DFT results

| crystal | case | method | remark | result |
|---|---|---|---|---|
| bare Pt(111) | ordered monolayer of the carboxylic acid C12H22O2 (R-COOH → RCOO* + ½ H2, R = undec-10-enyl) | optB88-vdW on rev-vdW-DF2 geometries | not checked against measurements; a small difference, which magnifies errors | grafting energy per additional molecule between grafting densities of 3.75 and 4.28 nm⁻² (negative = favourable) -1.9 eV; grafting energy per additional molecule between grafting densities of 4.28 and 5.00 nm⁻² (negative = favourable) -1.4 eV |
| pristine (110) surface of rutile SnO$_2$ | ordered monolayer of the thiol C10H5F17S (R-SH → RS* + H*, R = 1H,1H,2H,2H-perfluorodecyl, H* on a surface anion) | r2SCAN+rVV10 on rev-vdW-DF2 geometries | not checked against measurements; sensitive to the slab's thickness; a small difference, which magnifies errors | grafting energy per additional molecule between grafting densities of 1.86 and 2.33 nm⁻² (negative = favourable) -2.4 eV; grafting energy per additional molecule between grafting densities of 2.33 and 3.11 nm⁻² (negative = favourable) -2.7 eV |